Computed values

| Crystal | Symmetry | Functional | ω_p [eV] | Root-mean-square Fermi velocity [×10⁵ m/s] | Resistivity–mean free path product (ρλ) [×10⁻¹⁶ Ω m²] | Smallest principal plasma frequency [eV] | Plasma frequency along the direction where it is highest [eV] | Best-axis ρλ [×10⁻¹⁶ Ω m²] |
|---|---|---|---|---|---|---|---|---|
| Al5 Au1 Ni4 | No. 123 | r²SCAN | 6.58 | 7.97 | 9.31 | 5.79 | 6.94 | 8.44 |